Computed values

| Crystal | Space group | Functional | Result |
|---|---|---|---|
| Ga₂Pt₄HfY | P6̄m2, No. 187 | DFT (r2SCAN) | imaginary part of the interband dielectric function at 0.5 eV 81; imaginary part of the interband dielectric function at 0.75 eV 39; imaginary part of the interband dielectric function at 1 eV 20; imaginary part of the interband dielectric function at 1.25 eV 18; imaginary part of the interband dielectric function at 1.5 eV 16; imaginary part of the interband dielectric function at 2 eV 14 |
| Pd₄Ge | Cmmm, No. 65 | DFT (r2SCAN) | imaginary part of the interband dielectric function at 3 eV 12; imaginary part of the interband dielectric function at 5 eV 5.9 |